Simulation summary

r2SCAN+D4 gives tetragonal LiLa2CuO2Te2 (space group P-4m2) (remark: without LO-TO splitting) a highest Γ-point phonon frequency of 429 1/cm. PET-MAD-S 1.6 (machine-learned potential) predicts that rhombohedral Sn7Si3C4 (space group R3m) has an average volume per atom of 19.8 A^3/atom. PET-OMAD-S (machine-learned potential) gives tetragonal WGeSi (space group I4mm) a bulk modulus of 200 GPa. DFT (PBEsol) predicts that RbIrS2 (space group R3m) has a Debye temperature Θ_D from the average sound velocity of 295.2 K. mBJ gives monoclinic Hg2Zn2STe3 (space group Pm) a calculated E_g of 0.46 eV. r2SCAN+SOC predicts that orthorhombic V3Mo2 (space group Fmmm) has an average volume per atom of 14.1 A^3/atom. r2SCAN meta-GGA predicts that VTi2SiC4 (space group P3m1) (on the lattice of TaTi2SiC4) (remark: without LO-TO splitting) has a highest Γ-point phonon frequency of 728 1/cm. optB86b-vdW predicts that tetragonal Sr2Fe2OS2Cl2 (space group I4/mmm) (uniaxial strain ∥ [001]: +1%) has a magnetic moment per atom of 0.89 μB/atom. DFT-LDA gives orthorhombic Zr3Ta2Al (space group Cmmm) a calculated E_g of 0.00 eV. DFT (PBEsol) predicts that PdZr2 (space group I4/mcm) has a bulk modulus of 135 GPa. HSE06 hybrid DFT gives monoclinic KLiSnS2 (space group C2/m) (under an applied pressure of 1 GPa) a calculated minimum vertical band gap of 2.458 eV. optB86b-vdW gives monoclinic Sr2CaCo3Si6 (space group C2/m) (remark: doubtful: it includes the strain energy of another functional's geometry) a ΔH_f of -0.50 eV atom⁻¹.